DFT results

[HSE06] MAX-phase V2GaC(11-20), 5.8 Å thin film (remark: doubtful: it includes the strain energy of another functional's geometry): surface energy = 2.78 J m⁻²